Calculated properties

At the linear response in r2SCAN level, CaPdSi (space group P21/c) shows an electron-phonon mass enhancement parameter λ of 0.53.
At the linear response in r2SCAN level, Ti3SiC2 MAX phase shows an electron-phonon mass enhancement parameter λ of 0.39.
At the linear response in PBEsol level, Y3HgTe2 (space group Immm) shows an electron-phonon mass enhancement parameter λ of 0.27.
At the linear response in r2SCAN level, Zr6Ti12O (space group R-3m) shows an electron-phonon mass enhancement parameter λ of 0.64.
At the linear response in r2SCAN level, La3RuAg (space group Pnma) shows an electron-phonon mass enhancement parameter λ of 0.791.
At the linear response in r2SCAN level, Li5Ba3Cd2 (space group P4/mbm) shows an electron-phonon mass enhancement parameter λ of 0.54.
According to linear response in r2SCAN, ζ-Ta4C3 (space group R-3m) has an electron-phonon mass enhancement parameter λ of 0.31.
According to linear response in r2SCAN, ordered TiGe0.25Si1.75 (space group I212121) has an electron-phonon mass enhancement parameter λ of 0.30.
According to linear response in r2SCAN, Sc5Ge3 (space group P63/mcm) has an electron-phonon mass enhancement parameter λ of 0.22.
At the linear response in PBEsol level, PdSb2 (space group Pa-3) shows an electron-phonon mass enhancement parameter λ of 0.29.
At the linear response in r2SCAN level, Sc2RuZn3 (space group P63/mmc) (spin-orbit: if heavy) shows an electron-phonon mass enhancement parameter λ of 0.67.
At the linear response in r2SCAN level, Cu2TeBr (space group P4mm) shows an electron-phonon mass enhancement parameter λ of 0.49.
According to linear response in r2SCAN, Nb4ZnSi (space group P4/mcc) has an electron-phonon mass enhancement parameter λ of 0.55.
At the linear response in r2SCAN level, Sc3AsS2 (space group Immm) shows an electron-phonon mass enhancement parameter λ of 0.42.
According to linear response in r2SCAN, Sc5Rh15B (space group P4/mmm) has an electron-phonon mass enhancement parameter λ of 0.48.
At the linear response in r2SCAN level, La3In4Ge (space group I4/mcm) shows an electron-phonon mass enhancement parameter λ of 0.72.
At the linear response in r2SCAN level, TbPt2Sn (space group P63/mmc) shows an electron-phonon mass enhancement parameter λ of 0.34.
According to linear response in r2SCAN, In2Ti5N3 (space group R-3m) has an electron-phonon mass enhancement parameter λ of 0.53.
At the linear response in r2SCAN level, Ag5Au4Sn (space group P-1) shows an electron-phonon mass enhancement parameter λ of 0.35.
According to linear response in r2SCAN, Y3GaSe2 (space group Immm) has an electron-phonon mass enhancement parameter λ of 0.15.
According to linear response in r2SCAN, NbPd7 (space group I4/mmm) has an electron-phonon mass enhancement parameter λ of 0.14.
At the linear response in r2SCAN level, Sr8AgN4 (space group R-3m) shows an electron-phonon mass enhancement parameter λ of 0.09.
At the linear response in PBEsol level, Ba3Nb2S7 (space group I4/mmm) shows an electron-phonon mass enhancement parameter λ of 0.30.
At the linear response in r2SCAN level, Ca3IrSi3 (space group Cmcm) shows an electron-phonon mass enhancement parameter λ of 0.35.
At the linear response in r2SCAN level, Zr4AlN2 (space group Cmcm) shows an electron-phonon mass enhancement parameter λ of 0.39.
At the linear response in r2SCAN level, CoAl5 (space group I4/mcm) shows an electron-phonon mass enhancement parameter λ of 0.27.
According to linear response in r2SCAN, Nb8Tc (space group I4/mmm) has an electron-phonon mass enhancement parameter λ of 1.21.
At the linear response in PBEsol level, β-SrSi2 (space group I41/amd) shows an electron-phonon mass enhancement parameter λ of 0.36.
According to linear response in r2SCAN, V6RhCu (space group Pm-3) has an electron-phonon mass enhancement parameter λ of 0.55.
At the linear response in r2SCAN level, In (space group I4/mmm) shows an electron-phonon mass enhancement parameter λ of 1.13. Experimentally, it has an electron–phonon coupling constant of 0.834 (fct, tunnelling spectroscopy).
According to linear response in r2SCAN, Cs3Ag7 (space group Cmmm) has an electron-phonon mass enhancement parameter λ of 0.33.
According to linear response in r2SCAN, Ti5C4N (space group R-3m) has an electron-phonon mass enhancement parameter λ of 0.39.